DFT (r2SCAN) run on Sc3Zr2N4 (space group #166) finished: density = 5.23 g/cm³, energy above competing phases = 60 meV/atom, cohesive energy = 6.59 eV/atom, states at Fermi level = 0.32 per eV per atom
r2SCAN+rVV10 run on MgBe5Pd2Te8 (space group #115) finished: formation energy = -0.43 eV per atom
HSE06 with spin-orbit coupling where it matters, averaged at 300 K, over all directions run on HgZn4Te5 (space group #4), carriers: both finished: mean hole mass in HSE06 = 0.44 mₑ
derived from AMSET without the carriers' screening of phonons (r2SCAN's bands fitted to HSE06's, with spin-orbit coupling), and from the phonons' Boltzmann equation (r2SCAN) run on Ba2HgTe3 (space group #62), temperature: 300 finished: peak figure of merit with holes at 900 K for the lattice scaled from 300 K = 0.62
r2SCAN+U, of the electrons alone, at long wavelengths run on UWO6 (space group #1) finished: refractive index = 2.438, birefringence = 0.164
r2SCAN+rVV10 run on irarsite (IrAsS) (space group #198), temperature: 300 finished: lattice thermal conductivity in its best direction at 300 K by the Boltzmann equation in r2SCAN = 39.17 W/(m K), mean lattice thermal conductivity with one isotope of each element at 300 K by the Boltzmann equation in r2SCAN = 39.59 W/(m K), share of the heat-carrying phonons' scattering that is by four-phonon collisions at 300 K by the Boltzmann equation in r2SCAN = 1.9 %, free path beyond which half of the heat is carried at 300 K by the Boltzmann equation in r2SCAN = 210.1 nm, lattice thermal conductivity along a at 300 K by the Boltzmann equation in r2SCAN = 39.17 W/(m K), lattice thermal conductivity along b at 300 K by the Boltzmann equation in r2SCAN = 39.17 W/(m K)
rev-vdW-DF2 run on InSb2Se (space group #12) finished: formation energy = -0.18 eV per atom
r2SCAN+rVV10, quasi-harmonic to first order run on CuAu-I InAlAs2 finished: mean linear thermal expansion from 300 to 1000 K by r2SCAN = 5.3 10⁻⁶/K, thermal pressure coefficient at 300 K by r2SCAN = 0.96 MPa/K, mean Grüneisen parameter at 300 K by r2SCAN = 0.64, mean linear thermal expansion at 300 K by r2SCAN = 4.7 10⁻⁶/K
DFT (r2SCAN) run on Ti2Nb3Co4CuGe5 (space group #5) finished: bulk modulus = 176 GPa
Boltzmann equation in r2SCAN run on TlAg2InO4 (space group #164), temperature: 300, grain: 50 finished: mean width of the phonons, as a share of their frequency, at 300 K by the Boltzmann equation in r2SCAN = 2.45 %, share of the lattice thermal conductivity that is tunnelling between modes at 300 K by the Boltzmann equation in r2SCAN = 1.93 %
hybrid DFT (HSE06) run on Si2ON2 (space group #36), temperature: 300 finished: lattice thermal conductivity in its best direction at 300 K by the Boltzmann equation in HSE06 = 98.92 W/(m K), mean lattice thermal conductivity with one isotope of each element at 300 K by the Boltzmann equation in HSE06 = 90.63 W/(m K), share of the heat-carrying phonons' scattering that is by four-phonon collisions at 300 K by the Boltzmann equation in HSE06 = 5.9 %, free path beyond which half of the heat is carried at 300 K by the Boltzmann equation in HSE06 = 216.0 nm, lattice thermal conductivity along a at 300 K by the Boltzmann equation in HSE06 = 73.00 W/(m K), lattice thermal conductivity along b at 300 K by the Boltzmann equation in HSE06 = 95.72 W/(m K)
DFT (PBEsol) run on D022 TaNi3 (space group I4/mmm) finished: bulk modulus = 247 GPa